Calculated properties

Calculations on Au2Ag2AsP3O8 [#6] with HSE06+D3(BJ) (remark: doubtful: it includes the strain energy of another functional's geometry) yield an excess enthalpy over a mechanical mixture of Pm AgAuP2O4 and Pm AgAuAs2O4 of 16.70 meV per atom.